Calculated properties

Q: What does LDA give for SnCoCa (space group P4/nmm)?
A: The electronic density of states near the Fermi level (within about 0.2 eV) is 0.753 states/eV per atom, the spin polarisation of the electronic states near the Fermi level is 15.30 % and the highest spin magnetic moment among all atomic sites is 0.672 μ_B.

Q: What does r²SCAN+D3(BJ) give for rock-salt CaO (space group Fm-3m) (-1.6% uniaxial strain parallel to [110])?
A: The wavenumber of the lowest-lying optical phonon at the Brillouin zone centre (negative if imaginary) is 283.9 cm^-1, the ⟨ε∞⟩ is 3.534 and the zero-frequency electronic refractive index (directional average) is 1.880.
Experiment gives unstrained CaO (Fm-3m) an electronic permittivity of 3.27. Experiment gives unstrained CaO (lime, Fm-3m) a refractive index of 1.84 (average index).

Q: What does HSE06 give for MoV4 (space group R-3m) (under 4 GPa)?
A: The average volume per atom is 13.2 Å³ per atom.

Q: What does HSEsol give for HfScMg (space group I4mm)?
A: The calculated energy band gap is 0.00 eV.

Task: estimate the PET-OMat-S (machine-learned potential) result for CdNi6Ti (space group P4/mmm).
Answer: C44 93.77 GPa, VRH Poisson's ratio 0.324, longitudinal wave speed cL in a polycrystal 5.403 km s⁻¹, polycrystalline transverse sound velocity 2.756 km s⁻¹ and elastic Debye temperature θD 398.3 K

Q: What does PET-OMat-S (machine-learned potential) give for In4P2NSb (space group P3m1)?
A: The average volume per atom is 25.8 Å³ per atom.

Task: estimate the HISS+SOC result for TlAuI4 (space group C2/m).
Answer: calculated energy band gap 1.04 eV

Q: What does MACE-MPA-0 (machine-learned potential) give for TaLaSe4 (space group Cmc21)?
A: The wavenumber of the lowest-lying optical phonon at the Brillouin zone centre (negative if imaginary) is 26.06 cm^-1.

Q: What does PBEsol give for La4S4TeSe (space group C2/m)?
A: The effective mass of electrons is 0.70 mₑ.

Q: What does r²SCAN+D3(BJ) give for BaSeS (space group Cmcm)?
A: The effective mass of electrons is 0.57 mₑ.

Q: What does r²SCAN give for Au9Pt2Ni (space group C2/m) (biaxially strained by +1.5% in the (001) plane) (remark: without LO-TO splitting)?
A: The top zone-centre optical mode is 182 cm^-1.

Q: What does r²SCAN give for SnPb3Se4 (space group C2/m)?
A: The calculated minimum direct band gap is 0.344 eV.

Q: What does optB88-vdW give for GeSi4C5 (space group I-4m2) (remark: doubtful)?
A: The effective mass of electrons is 0.30 mₑ.

Q: What does PBEsol give for Co3Pt6Ni2Pd (space group P-1)?
A: The average volume per atom is 13.4 Å³ per atom.

Task: estimate the r²SCAN result for Pb4S3Se (space group P4/mmm).
Answer: density 7.608 g/cm³, average nearest-neighbor distance 2.984 angstrom, a 4.264 angstrom, unit cell dimension c 12.05 angstrom and avg. NN distance at the Pb site (6 neighbors) 3.014 angstrom

Q: What does r²SCAN+D3(BJ) give for InVTiC (space group P-3m1)?
A: The ΔHf is -0.65 eV atom⁻¹.

Q: What does MACE-MPA-0 (machine-learned potential) give for Co3Pt2 (space group R-3m)?
A: The ΔHf is -0.01 eV atom⁻¹.

Task: estimate the HSE06 result for ZrK3NaSe4 (space group P-43m).
Answer: calculated minimum direct band gap 2.571 eV

Q: What does PBEsol give for Ca3BeO4 (space group I-42m)?
A: The εs is 13.9.

Task: estimate the rVV10 result for VMoTe4 (space group P-6m2) (remark: without LO-TO splitting).
Answer: top zone-centre optical mode 278 cm^-1

Task: estimate the r²SCAN result for Cu4Ca2SeS3 (space group Cm).
Answer: average volume per atom 17.7 Å³ per atom

Task: estimate the r²SCAN result for Si5C (space group I-4m2) (biaxially strained by +0.75% in the (001) plane).
Answer: a 3.606 angstrom, unit cell dimension c 15.34 angstrom, density 2.538 g/cm³, average nearest-neighbor distance 2.175 angstrom, shortest center-to-vertex distance in the Si coordination polyhedron 2.060 angstrom and distance from Si to its farthest first-shell neighbor 2.299 angstrom

Task: estimate the LDA result for AgPSnS4 (space group Imma).
Answer: average volume per atom 20.1 Å³ per atom

Q: What does PET-OMat-S (machine-learned potential) give for Al6PAs3Sb2 (space group P-4m2)?
A: The wavenumber of the lowest-lying optical phonon at the Brillouin zone centre (negative if imaginary) is 52.17 cm^-1, the average κL at 300 K is 27.64 W m-1 K-1, the κL perpendicular to c at 300 K is 32.09 W m-1 K-1, the κL along the c axis at 300 K is 18.75 W m-1 K-1 and the average lattice thermal conductivity of the isotopically pure crystal at 300 K is 27.99 W m-1 K-1.

Q: What does PBEsol give for Zn2NaRbP2 (space group P-3m1)?
A: The wavenumber of the lowest-lying optical phonon at the Brillouin zone centre (negative if imaginary) is 61.40 cm^-1.

Q: What does GFN1-xTB (tight binding) give for InAlGa2P4 (space group Cm)?
A: The average volume per atom is 23.6 Å³ per atom.

Task: estimate the PET-OMAD-S (machine-learned potential) result for IrO2 (space group P42/mnm) (+2% uniaxial strain parallel to [100]).
Answer: wavenumber of the lowest-lying optical phonon at the Brillouin zone centre (negative if imaginary) 150.7 cm^-1

Q: What does PBEsol give for Al2CuSe3I (space group Cm) (remark: doubtful)?
A: The orientationally averaged effective hole mass (harmonic average) is 0.903 mₑ.

Task: estimate the HSE06 result for InGaAl4P2Bi4 (space group Cm).
Answer: calculated energy band gap 0.30 eV

Task: estimate the r²SCAN result for Pd2La2Ge (space group Immm).
Answer: electronic density of states near the Fermi level (within about 0.2 eV) 0.310 states/eV per atom and (ρλ)_avg over directions 38.88 10⁻¹⁶ Ω m²

Q: What does PBEsol give for B5P3AsSb (space group R3m) (+1.8% [1-100]/[0001] shear strain)?
A: The E_strain is 1.545 meV/atom and the stress in shear is 2.067 GPa.

Q: What does PBEsol+DMFT give for MoW5Si2 (space group P-4m2)?
A: The calculated energy band gap is 0.00 eV.